PBEsol run on TlBiTe2 [R-3m, #166] finished: calculated direct band gap = 0.221 eV
PBEsol run on ordered In0.75Al0.25N [Pm, #6], -3% biaxial strain in the (001) plane finished: calculated direct band gap = 0.370 eV
LDA run on PbSi7C8 [R3m], +1% biaxial strain in the (0001) plane (remark: doubtful: the gap is so narrow that the bands may be crossed or inverted) finished: calculated direct band gap = 1.620 eV
HSE06@PBE run on half-Heusler LiMgAs, +1.5% uniaxial strain along [001] finished: calculated direct band gap = 2.272 eV